amorphous oxide of In and Ga in the atomic ratio 3:1, O atom (neighbours Ga at 1.84 Å (which has 4 O), In at 2.17 Å (5 O), In at 2.25 Å (5 O), In at 2.42 Å (5 O); 3.09 Å from the defect) at an O vacancy (charge +1; the missing O was bonded to 4 In; nearest metals In at 2.0 Å, In at 2.2 Å, In at 2.3 Å, In at 3.0 Å and Ga at 3.2 Å); DFT (r2SCAN) (remark: not checked against measurements; a learned potential made the glass; it may ionize in a larger cell; this form is never the stable one in HSE06); isotropic ¹⁷O hyperfine coupling -80.0 MHz; principal ¹⁷O hyperfine value (smallest in size) -70.0 MHz; principal ¹⁷O hyperfine value (middle in size) -71.0 MHz; principal ¹⁷O hyperfine value (largest in size) -98.0 MHz
CoCl₂ in its bulk form in R-3m, etch reaction CoCl2(s) + C2H6(g) → CoCl(C2H5)(g) + HCl(g); RPBE//r2SCAN+rVV10 (remark: only r2SCAN+rVV10 has a lab check's verdict; another spin state is close in energy); overall reaction energy per atom removed 2.64 eV
hydrogen-covered silicon (110) surface, reaction Si2H6(g) + H* → Si2H5* + H2(g) (exchange with a surface group; the molecule's Si atom gives one of its own H atoms to the leaving group, and takes the surface's) at a surface Si atom, 1.25 nm² supercell; transition-state theory on HSE06-D3(BJ)//r2SCAN+rVV10 (remark: not checked against measurements); log10 of the rate constant of crossing the barrier in s⁻¹ (from the adsorbed state, 800 °C) 3.6
aqueous conversion of [HfF4(H2O)2] (octahedral, singlet) to [HfF4(H2O)4] (dodecahedral, singlet), balancing H2O in the liquid state; LC-ωPBE-D3(BJ)/SMD//B3LYP-D4 with no outer waters (remark: not checked against measurements); standard Gibbs energy change at 25 °C 41.8 kJ/mol